Simulation summary

Sr2Cd(BO3)2 (C2/m) was studied in r²SCAN, where its mean atoms-in-molecules (AIM) basin volume for Sr equals 16.2 Å³, its mean atoms-in-molecules (AIM) basin volume for Cd equals 13.8 Å³, its mean atoms-in-molecules (AIM) basin volume for B equals 1.6 Å³ and its mean atoms-in-molecules (AIM) basin volume for O equals 14.4 Å³.

Fe2GaAl (Pmmm) was studied in r²SCAN, where its mean atoms-in-molecules (AIM) basin volume for Fe equals 14.2 Å³, its mean atoms-in-molecules (AIM) basin volume for Ga equals 14.6 Å³ and its mean atoms-in-molecules (AIM) basin volume for Al equals 8.8 Å³.

Within r²SCAN, Hf3Co2IrGa3 (P-62m) is found to have a mean atoms-in-molecules (AIM) basin volume for Hf of 13.7 Å³, a mean atoms-in-molecules (AIM) basin volume for Co of 17.0 Å³, a mean atoms-in-molecules (AIM) basin volume for Ir of 21.2 Å³ and a mean atoms-in-molecules (AIM) basin volume for Ga of 15.0 Å³.

Mo5Cr3 (Cmmm) was studied in r²SCAN, where its mean atoms-in-molecules (AIM) basin volume for Mo equals 15.8 Å³ and its mean atoms-in-molecules (AIM) basin volume for Cr equals 11.6 Å³.

BaBS3 (P1) was studied in r2SCAN+rVV10, where its mean atoms-in-molecules (AIM) basin volume for Ba equals 27.4 Å³, its mean atoms-in-molecules (AIM) basin volume for B equals 4.6 Å³ and its mean atoms-in-molecules (AIM) basin volume for S equals 30.9 Å³.

Ca3Ag2InAl6 (R-3m) was studied in r²SCAN, where its mean atoms-in-molecules (AIM) basin volume for Ca equals 14.8 Å³, its mean atoms-in-molecules (AIM) basin volume for Ag equals 26.1 Å³, its mean atoms-in-molecules (AIM) basin volume for In equals 30.5 Å³ and its mean atoms-in-molecules (AIM) basin volume for Al equals 20.5 Å³.

YNiRh2Ga4 (R-3m) was studied in r²SCAN, where its mean atoms-in-molecules (AIM) basin volume for Y equals 16.5 Å³, its mean atoms-in-molecules (AIM) basin volume for Ni equals 11.8 Å³, its mean atoms-in-molecules (AIM) basin volume for Rh equals 19.5 Å³ and its mean atoms-in-molecules (AIM) basin volume for Ga equals 15.1 Å³.

Within r²SCAN, Ru2GaAl (P4/mmm) is found to have a mean atoms-in-molecules (AIM) basin volume for Ru of 18.8 Å³, a mean atoms-in-molecules (AIM) basin volume for Ga of 10.9 Å³ and a mean atoms-in-molecules (AIM) basin volume for Al of 5.0 Å³.

Within r²SCAN, Y2NiSb (Amm2) is found to have a mean atoms-in-molecules (AIM) basin volume for Y of 17.2 Å³, a mean atoms-in-molecules (AIM) basin volume for Ni of 26.7 Å³ and a mean atoms-in-molecules (AIM) basin volume for Sb of 34.5 Å³.

Tl3Au2Br7 (I4/mmm) was studied in r2SCAN+rVV10, where its mean atoms-in-molecules (AIM) basin volume for Tl equals 33.0 Å³, its mean atoms-in-molecules (AIM) basin volume for Au equals 19.0 Å³ and its mean atoms-in-molecules (AIM) basin volume for Br equals 32.8 Å³.

La2Pd4ZnGa3 (P-4m2) was studied in r²SCAN, where its mean atoms-in-molecules (AIM) basin volume for La equals 22.2 Å³, its mean atoms-in-molecules (AIM) basin volume for Pd equals 21.9 Å³, its mean atoms-in-molecules (AIM) basin volume for Zn equals 15.2 Å³ and its mean atoms-in-molecules (AIM) basin volume for Ga equals 16.1 Å³.

Within r2SCAN+rVV10, BaMgS2 (P21/c) is found to have a mean atoms-in-molecules (AIM) basin volume for Ba of 26.7 Å³, a mean atoms-in-molecules (AIM) basin volume for Mg of 6.1 Å³ and a mean atoms-in-molecules (AIM) basin volume for S of 34.3 Å³.

Within r²SCAN, Ba2BiScO5 (Cmc21) is found to have a mean atoms-in-molecules (AIM) basin volume for Ba of 23.5 Å³, a mean atoms-in-molecules (AIM) basin volume for Bi of 19.1 Å³, a mean atoms-in-molecules (AIM) basin volume for Sc of 9.3 Å³ and a mean atoms-in-molecules (AIM) basin volume for O of 15.5 Å³.

Within r2SCAN+rVV10, C24H26Br2Si2 (P-1) is found to have a mean atoms-in-molecules (AIM) basin volume for Si of 4.4 Å³, a mean atoms-in-molecules (AIM) basin volume for C of 12.6 Å³, a mean atoms-in-molecules (AIM) basin volume for H of 7.2 Å³ and a mean atoms-in-molecules (AIM) basin volume for Br of 36.3 Å³.

TiPd7Cu4 (P-3m1) was studied in r²SCAN, where its mean atoms-in-molecules (AIM) basin volume for Ti equals 9.0 Å³, its mean atoms-in-molecules (AIM) basin volume for Pd equals 16.1 Å³ and its mean atoms-in-molecules (AIM) basin volume for Cu equals 11.3 Å³.

KTe2F9 (P-1) was studied in r2SCAN+rVV10, where its mean atoms-in-molecules (AIM) basin volume for K equals 18.4 Å³, its mean atoms-in-molecules (AIM) basin volume for Te equals 15.8 Å³ and its mean atoms-in-molecules (AIM) basin volume for F equals 14.8 Å³.

Within r²SCAN, Ru2TiGe (P4/mmm) is found to have a mean atoms-in-molecules (AIM) basin volume for Ru of 16.7 Å³, a mean atoms-in-molecules (AIM) basin volume for Ti of 8.7 Å³ and a mean atoms-in-molecules (AIM) basin volume for Ge of 13.0 Å³.

Rb3Rh2H9 (P63/mmc) was studied in r²SCAN, where its mean atoms-in-molecules (AIM) basin volume for Rb equals 29.1 Å³, its mean atoms-in-molecules (AIM) basin volume for Rh equals 18.9 Å³ and its mean atoms-in-molecules (AIM) basin volume for H equals 10.4 Å³.

Within r2SCAN+rVV10, BaYSe2 (R-3m) is found to have a mean atoms-in-molecules (AIM) basin volume for Ba of 27.8 Å³, a mean atoms-in-molecules (AIM) basin volume for Y of 16.4 Å³ and a mean atoms-in-molecules (AIM) basin volume for Se of 35.2 Å³.

HfTi2ZnN (P4/mmm) was studied in r²SCAN, where its mean atoms-in-molecules (AIM) basin volume for Hf equals 15.4 Å³, its mean atoms-in-molecules (AIM) basin volume for Ti equals 11.9 Å³, its mean atoms-in-molecules (AIM) basin volume for Zn equals 22.4 Å³ and its mean atoms-in-molecules (AIM) basin volume for N equals 11.7 Å³.

Ti6IrZn5 (Cmmm) was studied in r²SCAN, where its mean atoms-in-molecules (AIM) basin volume for Ti equals 11.2 Å³, its mean atoms-in-molecules (AIM) basin volume for Ir equals 25.5 Å³ and its mean atoms-in-molecules (AIM) basin volume for Zn equals 17.7 Å³.

Within r²SCAN, Nb2BSb (P63/mmc) is found to have a mean atoms-in-molecules (AIM) basin volume for Nb of 14.1 Å³, a mean atoms-in-molecules (AIM) basin volume for B of 13.1 Å³ and a mean atoms-in-molecules (AIM) basin volume for Sb of 24.7 Å³.

MgPd14Al (P4/mmm) was studied in r²SCAN, where its mean atoms-in-molecules (AIM) basin volume for Mg equals 5.2 Å³, its mean atoms-in-molecules (AIM) basin volume for Pd equals 16.1 Å³ and its mean atoms-in-molecules (AIM) basin volume for Al equals 6.9 Å³.

Within r²SCAN, Hf4FeAl (P4/mcc) is found to have a mean atoms-in-molecules (AIM) basin volume for Hf of 18.6 Å³, a mean atoms-in-molecules (AIM) basin volume for Fe of 19.9 Å³ and a mean atoms-in-molecules (AIM) basin volume for Al of 22.5 Å³.

Within r²SCAN, WMoB (Fmmm) is found to have a mean atoms-in-molecules (AIM) basin volume for W of 14.2 Å³, a mean atoms-in-molecules (AIM) basin volume for Mo of 13.2 Å³ and a mean atoms-in-molecules (AIM) basin volume for B of 9.2 Å³.

Within r²SCAN, Pd2Zn3Al2 (C2/m) is found to have a mean atoms-in-molecules (AIM) basin volume for Pd of 21.2 Å³, a mean atoms-in-molecules (AIM) basin volume for Zn of 13.2 Å³ and a mean atoms-in-molecules (AIM) basin volume for Al of 8.4 Å³.

Within r2SCAN+rVV10, NICl (P21/c) is found to have a mean atoms-in-molecules (AIM) basin volume for N of 19.0 Å³, a mean atoms-in-molecules (AIM) basin volume for I of 40.8 Å³ and a mean atoms-in-molecules (AIM) basin volume for Cl of 29.0 Å³.

Mn2WAl (Fm-3m) was studied in r²SCAN, where its mean atoms-in-molecules (AIM) basin volume for Mn equals 13.2 Å³, its mean atoms-in-molecules (AIM) basin volume for W equals 20.1 Å³ and its mean atoms-in-molecules (AIM) basin volume for Al equals 10.5 Å³.

Within r²SCAN, Y2RhSb (Amm2) is found to have a mean atoms-in-molecules (AIM) basin volume for Y of 16.5 Å³, a mean atoms-in-molecules (AIM) basin volume for Rh of 30.6 Å³ and a mean atoms-in-molecules (AIM) basin volume for Sb of 33.6 Å³.

Within r2SCAN+rVV10, AsSe2 (P21) is found to have a mean atoms-in-molecules (AIM) basin volume for As of 20.6 Å³ and a mean atoms-in-molecules (AIM) basin volume for Se of 28.1 Å³.

RbCa2Cl5 (Immm) was studied in r2SCAN+rVV10, where its mean atoms-in-molecules (AIM) basin volume for Rb equals 28.3 Å³, its mean atoms-in-molecules (AIM) basin volume for Ca equals 13.1 Å³ and its mean atoms-in-molecules (AIM) basin volume for Cl equals 31.5 Å³.

HgInPSe (R3m) was studied in r2SCAN+rVV10, where its mean atoms-in-molecules (AIM) basin volume for Hg equals 26.6 Å³, its mean atoms-in-molecules (AIM) basin volume for In equals 21.7 Å³, its mean atoms-in-molecules (AIM) basin volume for P equals 28.5 Å³ and its mean atoms-in-molecules (AIM) basin volume for Se equals 31.2 Å³.